First-principles data

## Cd2(OH)3Cl (Pnma)
r²SCAN shifted to the HSE06 gap results
static index of refraction (electronic only): 1.68
electronic contribution to the dielectric constant: 2.84
589 nm refractive index: 1.71
long-wavelength birefringence: 0.012
birefringence (λ = 589 nm): 0.014
Abbe value: 41

## In3GaO6 (Cmc21)
r²SCAN shifted to the HSE06 gap results
static index of refraction (electronic only): 2.02
electronic contribution to the dielectric constant: 4.06
589 nm refractive index: 2.08
long-wavelength birefringence: 0.034
birefringence (λ = 589 nm): 0.033
direct absorption onset at α = 1 μm⁻¹: 3.07 eV

## Ca2LiNpSe4 (P2/m, no. 10)
r²SCAN+rVV10 shifted to the HSE06 gap results
static index of refraction (electronic only): 2.51
electronic contribution to the dielectric constant: 6.32
589 nm refractive index: 2.54
long-wavelength birefringence: 0.382
birefringence (λ = 589 nm): 0.245
direct absorption onset at α = 1 μm⁻¹: 1.19 eV

## Sr2SiF8 (C2/m)
r²SCAN shifted to the HSE06 gap results
static index of refraction (electronic only): 1.42
electronic contribution to the dielectric constant: 2.01
589 nm refractive index: 1.42
long-wavelength birefringence: 0.021
birefringence (λ = 589 nm): 0.021
Abbe value: 120

## B2BiNaO5 (C2, no. 5)
r²SCAN shifted to the HSE06 gap+SOC results
static index of refraction (electronic only): 1.79
electronic contribution to the dielectric constant: 3.22
589 nm refractive index: 1.83
long-wavelength birefringence: 0.126
birefringence (λ = 589 nm): 0.142
Abbe value: 29

## Tm2SiI2 (R-3m)
r²SCAN+rVV10 shifted to the HSE06 gap results
static index of refraction (electronic only): 3.47
electronic contribution to the dielectric constant: 12.0
589 nm refractive index: 2.57
long-wavelength birefringence: 0.982
birefringence (λ = 589 nm): 0.791
direct absorption onset at α = 1 μm⁻¹: 0.91 eV

## CsFeF3 (Cmmm)
r²SCAN+U shifted to the HSE06 gap results
static index of refraction (electronic only): 1.61
electronic contribution to the dielectric constant: 2.58
589 nm refractive index: 1.62
long-wavelength birefringence: 0.013
birefringence (λ = 589 nm): 0.014
Abbe value: 69

## α-AlBaF5
r²SCAN shifted to the HSE06 gap results
static index of refraction (electronic only): 1.47
electronic contribution to the dielectric constant: 2.18
589 nm refractive index: 1.48
long-wavelength birefringence: 0.009
birefringence (λ = 589 nm): 0.009
Abbe value: 110

## CsS2Sm (R-3m, no. 166)
r²SCAN+rVV10 shifted to the HSE06 gap results
static index of refraction (electronic only): 2.18
electronic contribution to the dielectric constant: 4.74
589 nm refractive index: 2.28
long-wavelength birefringence: 0.069
birefringence (λ = 589 nm): 0.087
Abbe value: 14

## B6Ca2O11 (P21/c, no. 14)
r²SCAN shifted to the HSE06 gap results
static index of refraction (electronic only): 1.63
electronic contribution to the dielectric constant: 2.67
589 nm refractive index: 1.65
long-wavelength birefringence: 0.053
birefringence (λ = 589 nm): 0.055
Abbe value: 86

## C6H9ClN2O6S (P21, no. 4)
r²SCAN+rVV10 shifted to the HSE06 gap results
static index of refraction (electronic only): 1.72
electronic contribution to the dielectric constant: 2.96
589 nm refractive index: 1.75
long-wavelength birefringence: 0.133
birefringence (λ = 589 nm): 0.152
Abbe value: 32

## N4P2Th (C2, no. 5)
r²SCAN shifted to the HSE06 gap results
static index of refraction (electronic only): 2.45
electronic contribution to the dielectric constant: 6.03
589 nm refractive index: 2.55
long-wavelength birefringence: 0.126
birefringence (λ = 589 nm): 0.161
Abbe value: 19

## BeCs2S4Ti (Fddd, no. 70)
r²SCAN+rVV10 shifted to the HSE06 gap results
static index of refraction (electronic only): 2.04
electronic contribution to the dielectric constant: 4.14
589 nm refractive index: 2.13
long-wavelength birefringence: 0.173
birefringence (λ = 589 nm): 0.223
Abbe value: 15

## K3La3PaS8 (R-3m)
r²SCAN+rVV10 shifted to the HSE06 gap results
static index of refraction (electronic only): 2.08
electronic contribution to the dielectric constant: 4.33
589 nm refractive index: 2.14
long-wavelength birefringence: 0.155
birefringence (λ = 589 nm): 0.213
direct absorption onset at α = 1 μm⁻¹: 2.00 eV

## Ba2HfS4 (I4/mmm, no. 139)
r²SCAN+rVV10 shifted to the HSE06 gap results
static index of refraction (electronic only): 2.47
electronic contribution to the dielectric constant: 6.11
589 nm refractive index: 2.68
long-wavelength birefringence: 0.031
birefringence (λ = 589 nm): 0.038
direct absorption onset at α = 1 μm⁻¹: 1.91 eV

## AgHgSe (C2/m, no. 12)
r²SCAN+rVV10 shifted to the HSE06 gap results
static index of refraction (electronic only): 3.26
electronic contribution to the dielectric constant: 10.6
589 nm refractive index: 4.27
long-wavelength birefringence: 1.048
birefringence (λ = 589 nm): 2.474
direct absorption onset at α = 1 μm⁻¹: 1.70 eV

## CrCsO4Rb2 (I-42m, no. 121)
r²SCAN+U shifted to the HSE06 gap results
static index of refraction (electronic only): 1.73
electronic contribution to the dielectric constant: 2.98
589 nm refractive index: 1.76
long-wavelength birefringence: 0.011
birefringence (λ = 589 nm): 0.014
direct absorption onset at α = 1 μm⁻¹: 2.57 eV

## BeRb2Te2 (Ibam, no. 72)
r²SCAN+rVV10 shifted to the HSE06 gap results
static index of refraction (electronic only): 2.14
electronic contribution to the dielectric constant: 4.58
589 nm refractive index: 2.26
long-wavelength birefringence: 0.098
birefringence (λ = 589 nm): 0.118
Abbe value: 13

## Cs3F7Np (Cm, no. 8)
r²SCAN shifted to the HSE06 gap results
static index of refraction (electronic only): 1.46
electronic contribution to the dielectric constant: 2.14
589 nm refractive index: 1.47
long-wavelength birefringence: 0.007
birefringence (λ = 589 nm): 0.007
Abbe value: 81

## AuLaO2 (P63/mmc, no. 194)
r²SCAN shifted to the HSE06 gap results
static index of refraction (electronic only): 2.14
electronic contribution to the dielectric constant: 4.59
589 nm refractive index: 2.22
long-wavelength birefringence: 0.047
birefringence (λ = 589 nm): 0.071
Abbe value: 19

## Br2F4TiTl2 (I4/mmm, no. 139)
r²SCAN shifted to the HSE06 gap results
static index of refraction (electronic only): 1.95
electronic contribution to the dielectric constant: 3.79
589 nm refractive index: 2.01
long-wavelength birefringence: 0.006
birefringence (λ = 589 nm): 0.010
Abbe value: 19

## Cs2F12SrV3 (C2/m, no. 12)
r²SCAN+U shifted to the HSE06 gap results
static index of refraction (electronic only): 1.93
electronic contribution to the dielectric constant: 3.71
589 nm refractive index: 1.34
long-wavelength birefringence: 0.792
birefringence (λ = 589 nm): 0.526
direct absorption onset at α = 1 μm⁻¹: 1.03 eV

## Fe2K2S3Se (P1, no. 1)
r²SCAN+rVV10 shifted to the HSE06 gap results
static index of refraction (electronic only): 2.34
electronic contribution to the dielectric constant: 5.46
589 nm refractive index: 2.63
long-wavelength birefringence: 0.302
birefringence (λ = 589 nm): 0.434
direct absorption onset at α = 1 μm⁻¹: 2.47 eV

## tetragonal O3SnSr
r²SCAN shifted to the HSE06 gap results
static index of refraction (electronic only): 1.92
electronic contribution to the dielectric constant: 3.68
589 nm refractive index: 1.96
long-wavelength birefringence: 0.010
birefringence (λ = 589 nm): 0.009
Abbe value: 34